First-principles data

Si(111), with one H on each top Si atom, then modified (added HCl: 1.7 per nm²), recoil ejection of SiH2 from the surface, kick along the outward normal to the group SiH2 as a whole, which has 2 Si-Si bonds to the surface and whose Si lies 0.93 Å below the highest atom, 1.15 nm² cell at 0 K by r2SCAN molecular dynamics (remark: this method missed its lab check on differences between elements' cohesive energies; the threshold for a recoil of one of its atoms alone could be quite different) → recoil energy at the ejection threshold 6.35 eV, ratio of threshold recoil energy to frozen-atom removal energy 1.27
β-Si3N4(0001) with 6.0 F and 6.0 NH per nm², recoil ejection of N from the surface, kick along the outward normal to the N atom, which has 3 N-Si bonds to the surface and lies 1.13 Å below the highest atom, 1.50 nm² cell at 0 K by r2SCAN molecular dynamics (remark: not checked against measurements) → recoil energy at the ejection threshold 13.7 eV, ratio of threshold recoil energy to frozen-atom removal energy 1.17
α-cristobalite SiO2(101) with 4.9 F per nm², recoil ejection of F from the surface, kick 25° from the outward normal at a random open azimuth to the F atom, which has 1 F-Si bond to the surface and is outermost, 1.63 nm² cell at 0 K by r2SCAN molecular dynamics (remark: not checked against measurements) → recoil energy at the ejection threshold 8.07 eV, ratio of threshold recoil energy to frozen-atom removal energy 1.14